Computed values

Q: What does PET-MAD-S 1.6 (machine-learned potential) give for NaPoSeS (space group P2/c) (2 + 2 superlattice)?
A: The bulk elastic modulus is 44 GPa.

Task: estimate the PET-OMat-S (machine-learned potential) result for Ni2PtPdGe2 (space group P4mm) (1 + 1 superlattice).
Answer: bulk elastic modulus 172 GPa

Q: What does r2SCAN give for ordered Cd0.5Hg0.5Te (space group P3m1) (1 + 1 superlattice)?
A: The bulk elastic modulus is 40 GPa.

Task: estimate the PBEsol result for tin disulfide (space group I-42d).
Answer: bulk elastic modulus 12 GPa
In experiments on SnS2 (berndtite, P-3m1), the bulk modulus is 29 GPa (single crystal, isothermal, linear P-V fit to 5 GPa, static compression).

Q: What does SevenNet-0 (machine-learned potential) give for CuRhTi (space group Cmcm) (remark: doubtful: it relaxed to a cell whose proportions differ from the given one's by over 8%)?
A: The bulk elastic modulus is 168 GPa.

Task: estimate the PET-OMat-S (machine-learned potential) result for FeCo4Pt (space group Amm2).
Answer: bulk elastic modulus 154 GPa

Task: estimate the PET-OMat-S (machine-learned potential) result for Zr8Cu2AsP (space group P422) (1 + 1 superlattice).
Answer: bulk elastic modulus 111 GPa

Task: estimate the PBEsol result for SrAsH (space group R3m).
Answer: bulk elastic modulus 37 GPa

Task: estimate the PET-OMAD-S (machine-learned potential) result for Ga3Cu2Sc (space group P6/mmm).
Answer: bulk elastic modulus 98 GPa

Task: estimate the r2SCAN result for ordered Ba0.5Sr0.5MgCoGa2 (space group P4/mmm) (1 + 1 superlattice).
Answer: bulk elastic modulus 64 GPa

Q: What does PET-OMAD-S (machine-learned potential) give for TaCdZnN3 (space group Cm) (1 + 1 superlattice)?
A: The bulk elastic modulus is 135 GPa.

Task: estimate the MACE-MPA-0+D3(BJ) (machine-learned potential) result for ordered In0.5Ga0.5As (space group P3m1) (3 + 3 superlattice).
Answer: bulk elastic modulus 60 GPa

Task: estimate the MACE-MPA-0 (machine-learned potential) result for AlScAg2O4 (space group P2/m) (1 + 1 superlattice).
Answer: bulk elastic modulus 142 GPa

Task: estimate the PBEsol result for wurtzite GeC (space group P63mc).
Answer: bulk elastic modulus 186 GPa

Task: estimate the MACE-MPA-0 (machine-learned potential) result for NiPd4Fe3 (space group I4/mmm).
Answer: bulk elastic modulus 172 GPa

Task: estimate the PET-OMat-S (machine-learned potential) result for Sn2In4AgLiSr2 (space group Amm2) (1 + 1 superlattice).
Answer: bulk elastic modulus 35 GPa